formula	space group	system	theory	result
Ag-Ni-Sn compound Ag2Ni3Sn2	#8	(010) face, 4.0 Å thin film	DFT (r2SCAN)	average nearest-neighbor distance 2.451 Å; separation of the film's two opposite outermost atomic planes 2.799 Å; shortest interatomic distance d_min 2.329 Å
La-Ni-In compound La2Ni2In	#127	(100) face, 7.5 Å thin film	DFT (PBEsol)	average nearest-neighbor distance 2.574 Å; separation of the film's two opposite outermost atomic planes 6.474 Å; shortest interatomic distance d_min 2.427 Å
(11-20)-oriented CdMgSSe surface	#156	4.2 Å thin film	DFT (r2SCAN)	average nearest-neighbor distance 2.430 Å; separation of the film's two opposite outermost atomic planes 2.494 Å; shortest interatomic distance d_min 2.374 Å
HfWO4 (hafnium tungsten oxide)	#65	(010) face, 3.5 Å thin film	DFT (PBEsol)	average nearest-neighbor distance 1.985 Å; separation of the film's two opposite outermost atomic planes 2.449 Å; shortest interatomic distance d_min 1.946 Å
GaIn5Se2Te4	-	two-dimensional crystal	DFT (PBEsol)	average nearest-neighbor distance 2.676 Å; thickness excluding van der Waals radii 5.695 Å; lattice constant a 4.142 Å; b-axis length 21.42 Å; mean bond length at the Se site for 3-fold coordination 2.627 Å; mean bond length at the Te site for 3-fold coordination 2.795 Å
(0001)-oriented beta-trisilicon tetranitride surface	#176	5.9 Å thin film	DFT (PBE)	average nearest-neighbor distance 1.669 Å; separation of the film's two opposite outermost atomic planes 4.853 Å; shortest interatomic distance d_min 1.616 Å
TaNb3N4 (tantalum niobium nitride)	#187	(11-20) face, 7.4 Å thin film	DFT (PBEsol)	average nearest-neighbor distance 2.089 Å; separation of the film's two opposite outermost atomic planes 5.880 Å; shortest interatomic distance d_min 1.997 Å
nickel monoselenide	#129	two-dimensional crystal, 2-layer stack	PBE+D3(BJ)	average nearest-neighbor distance 2.352 Å; thickness excluding van der Waals radii 8.196 Å; avg. interlayer spacing 5.148 Å
In2AlGaP4 (indium aluminum gallium phosphide)	#8	(010) face, 8.1 Å thin film	DFT (r2SCAN)	average nearest-neighbor distance 2.390 Å; separation of the film's two opposite outermost atomic planes 6.621 Å; shortest interatomic distance d_min 2.318 Å
alpha-stannous selenide	-	two-dimensional crystal, 2-layer stack	rev-vdW-DF2	average nearest-neighbor distance 2.746 Å; thickness excluding van der Waals radii 8.743 Å; avg. interlayer spacing 5.816 Å
Pb4SnTe5 (lead tin telluride)	#166	(11-20) face, 4.5 Å thin film	DFT (r2SCAN)	average nearest-neighbor distance 3.016 Å; separation of the film's two opposite outermost atomic planes 2.401 Å; shortest interatomic distance d_min 2.943 Å
Ta2NbN3	Amm2	(010) surface, 5.9 Å film	DFT (PBEsol)	average nearest-neighbor distance 2.103 Å; separation of the film's two opposite outermost atomic planes 4.233 Å; shortest interatomic distance d_min 2.035 Å
MoS3SeW	#8	two-dimensional crystal, 3-layer stack	r²SCAN+D3(BJ)	average nearest-neighbor distance 2.422 Å; thickness excluding van der Waals radii 15.89 Å; avg. interlayer spacing 6.310 Å
Cr3Te	Fm-3m	(110) surface, 8.3 Å film	DFT (LDA)	average nearest-neighbor distance 2.264 Å; separation of the film's two opposite outermost atomic planes 7.991 Å; shortest interatomic distance d_min 2.094 Å
Na4AgCl5 (sodium silver chloride)	#71	(100) face, 4.0 Å thin film	DFT (PBE)	average nearest-neighbor distance 2.621 Å; separation of the film's two opposite outermost atomic planes 7.730 Å; shortest interatomic distance d_min 2.530 Å
CsZr2As2 (cesium zirconium arsenide)	#139	(100) face, 6.8 Å thin film	DFT (PBEsol)	average nearest-neighbor distance 2.857 Å; separation of the film's two opposite outermost atomic planes 4.705 Å; shortest interatomic distance d_min 2.569 Å
(11-20)-oriented S2Se3Sn5 surface	#166	4.2 Å thin film	DFT (PBE)	average nearest-neighbor distance 2.716 Å; separation of the film's two opposite outermost atomic planes 2.118 Å; shortest interatomic distance d_min 2.652 Å
PtSeTe	P3m1	(11-20) surface, 9.8 Å film	DFT (PBEsol)	average nearest-neighbor distance 2.496 Å; separation of the film's two opposite outermost atomic planes 7.501 Å; shortest interatomic distance d_min 2.428 Å
Li-Rh-Ga compound Li2RhGa	#216	(110) face, 8.4 Å thin film	DFT (PBEsol)	average nearest-neighbor distance 2.493 Å; separation of the film's two opposite outermost atomic planes 7.410 Å; shortest interatomic distance d_min 2.425 Å
C40 NbSi2	P6222	(0001) surface, 10.9 Å film	DFT (PBEsol)	average nearest-neighbor distance 2.574 Å; separation of the film's two opposite outermost atomic planes 8.838 Å; shortest interatomic distance d_min 2.545 Å
elemental rhodium	-	(111) slab, thickness ≈ 11 Å, Co substituted for the outermost Rh	DFT (PBEsol)	average nearest-neighbor distance 2.540 Å; thickness excluding van der Waals radii 8.383 Å; shortest interatomic distance between a substituted site and the remainder of the film 2.506 Å
(100)-oriented niobium monoarsenide surface	#109	6.9 Å thin film	DFT (PBE)	average nearest-neighbor distance 2.568 Å; separation of the film's two opposite outermost atomic planes 5.640 Å; shortest interatomic distance d_min 2.486 Å
(11-20)-oriented In5P3Sb2 surface	#160	6.5 Å thin film	DFT (r2SCAN)	average nearest-neighbor distance 2.625 Å; separation of the film's two opposite outermost atomic planes 5.290 Å; shortest interatomic distance d_min 2.518 Å
germanium(II) telluride	-	(11-20) slab, thickness ≈ 10 Å, Pb substituted for the outermost Ge	DFT (PBEsol)	average nearest-neighbor distance 2.847 Å; thickness excluding van der Waals radii 8.661 Å; shortest interatomic distance between a substituted site and the remainder of the film 2.948 Å
(110)-oriented CHf2N2Zr surface	#107	6.8 Å thin film	DFT (r2SCAN)	average nearest-neighbor distance 2.219 Å; separation of the film's two opposite outermost atomic planes 4.719 Å; shortest interatomic distance d_min 2.140 Å
TaN	P-62m	(10-10) surface, 16.5 Å film	DFT (PBEsol)	average nearest-neighbor distance 2.076 Å; separation of the film's two opposite outermost atomic planes 14.61 Å; shortest interatomic distance d_min 2.036 Å
(110)-oriented zinc-blende ZnSe surface	#216	16.2 Å thin film	DFT (PBE)	average nearest-neighbor distance 2.450 Å; separation of the film's two opposite outermost atomic planes 14.53 Å; shortest interatomic distance d_min 2.413 Å
(100)-oriented hafnium titanate surface	#119	3.9 Å thin film	DFT (PBE)	average nearest-neighbor distance 1.904 Å; separation of the film's two opposite outermost atomic planes 3.261 Å; shortest interatomic distance d_min 1.790 Å
rammelsbergite (nickel diarsenide)	#58	(100) face, 9.3 Å thin film	DFT (PBEsol)	average nearest-neighbor distance 2.280 Å; separation of the film's two opposite outermost atomic planes 8.855 Å; shortest interatomic distance d_min 2.239 Å
Ru-Ni-Al compound Ru2NiAl3	#65	(010) face, 6.2 Å thin film	DFT (PBEsol)	average nearest-neighbor distance 2.513 Å; separation of the film's two opposite outermost atomic planes 4.170 Å; shortest interatomic distance d_min 2.478 Å
(10-10)-oriented anti-NiAs-type niobium(III) nitride surface	-	10.2 Å thin film	DFT (PBEsol)	average nearest-neighbor distance 2.150 Å; separation of the film's two opposite outermost atomic planes 9.011 Å; shortest interatomic distance d_min 2.115 Å
Co-Ni-Cu compound Co2Ni2Cu	-	(001) slab, thickness: approx. 12 Å, indexing: ordered cell, substitution: Ru for outermost Co	DFT (PBEsol)	average nearest-neighbor distance 2.440 Å; thickness excluding van der Waals radii 11.32 Å; shortest interatomic distance between a substituted site and the remainder of the film 2.448 Å